Computed values

We ran r2SCAN+rVV10 on the band of the antisymmetric Ru-C stretch of CH bonded to two C and Ru (mixed with the skeletal bend at CH bonded to two C and Ru; one mode per cell) at the reacting site before the step O-Ru(C5H5)* + H2O → O-Ru(OH)* + CpH (earlier: RuCp2 binds at O-H and loses Cp as CpH) on (101) surface of α-cristobalite SiO2 with 4.9 Q³ silanols/nm² (lateral cell size 1.6 nm²) and found that its average bond length for the stretching mode is 2.087 angstrom, its bond-parallel Cartesian force constant k∥ between the two bonded atoms is 9.7 eV/Å² and its assigned motion's contribution to the vibrational band is 69 %.